DFT results

TaSbO4 (space group #7) was studied in r2SCAN meta-GGA, where its energy above the hull (EAH) equals 94 meV per atom, its cohesion energy equals 5.97 eV atom⁻¹, its mass per unit volume equals 7.44 g/cm3 and its formation energy with SOC equals -2.319 eV atom⁻¹. When TaSbO4 (stibiotantalite, Pna21) is measured, the density is 7.46 g/cm³.
Mg7In4 (space group P-6m2) was studied in r2SCAN meta-GGA, where its 11 component of the elastic stiffness tensor in Voigt notation equals 85.0 GPa, its 12 component of the elastic stiffness tensor in Voigt notation equals 28.0 GPa, its 13 component of the elastic stiffness tensor in Voigt notation equals 28.9 GPa, its 33 component of the elastic stiffness tensor in Voigt notation equals 66.8 GPa and its 44 component of the elastic stiffness tensor in Voigt notation equals 19.6 GPa.